Calculated properties

At the vdW-DF-C09 level, LaYScAlO$_{6}$ (space group R3) (remark: doubtful: the cell and its end members may not have kept one structure) shows a La$_{2}$ScAlO$_{6}$–Y$_{2}$ScAlO$_{6}$ mixing energy (R$\bar{3}$ endmembers as reference) of 9.524 meV per atom.